## ZnAuAg2 (P4/mmm)
r2SCAN results
C_abs/V of a small sphere in water (400–700 nm): 25 μm²/μm³
C_abs/V of a small sphere in water (700–1350 nm): 1.2 μm²/μm³

## TbRh4B4 (P42/nmc)
r2SCAN results
C_abs/V of a small sphere in water (400–700 nm): 14 μm²/μm³
C_abs/V of a small sphere in water (700–1350 nm): 5.1 μm²/μm³

## AuNb8 (I4/mmm)
r2SCAN results
C_abs/V of a small sphere in water (400–700 nm): 13 μm²/μm³
C_abs/V of a small sphere in water (700–1350 nm): 3.0 μm²/μm³

## YAu2Zn2Ga2 (R-3m)
r2SCAN results
C_abs/V of a small sphere in water (400–700 nm): 17 μm²/μm³
C_abs/V of a small sphere in water (700–1350 nm): 4.9 μm²/μm³

## Ir2Mg2B (Immm)
r2SCAN results
C_abs/V of a small sphere in water (400–700 nm): 18 μm²/μm³
C_abs/V of a small sphere in water (700–1350 nm): 11 μm²/μm³

## CuY2Ca (P4/mmm)
r2SCAN results
C_abs/V of a small sphere in water (400–700 nm): 37 μm²/μm³
C_abs/V of a small sphere in water (700–1350 nm): 7.5 μm²/μm³

## Sn5Tl2La3 (Cmmm)
r2SCAN results
C_abs/V of a small sphere in water (400–700 nm): 16 μm²/μm³
C_abs/V of a small sphere in water (700–1350 nm): 4.4 μm²/μm³

## ScZr2C2 (Immm)
r2SCAN results
C_abs/V of a small sphere in water (400–700 nm): 16 μm²/μm³
C_abs/V of a small sphere in water (700–1350 nm): 8.0 μm²/μm³